Calculated properties

Crystal, Symmetry, System, Method, "HSE06 band gap of the underlying bands, including spin–orbit coupling [eV]"
rhombohedral Ag₃Au₃Ta₂Te₈, "R3m, No. 160", "temperature: 300, bands: hse06, carriers: holes, doping: 19", r2SCAN's bands fitted to HSE06's (with spin-orbit coupling), 1.69
monoclinic Pd₃SnO₈, "P2₁/c, No. 14", -, r2SCAN's bands fitted to HSE06's (with spin-orbit coupling), 1.48
tetragonal MgSb₂, "I4₁22, No. 98", "temperature: 900, bands: hse06, carriers: electrons, doping: 19", r2SCAN's bands fitted to HSE06's (with spin-orbit coupling), 1.27
orthorhombic CsInSb₄, "Pnma, No. 62", "temperature: 600, bands: hse06, carriers: electrons, doping: 19", r2SCAN's bands fitted to HSE06's (with spin-orbit coupling), 0.62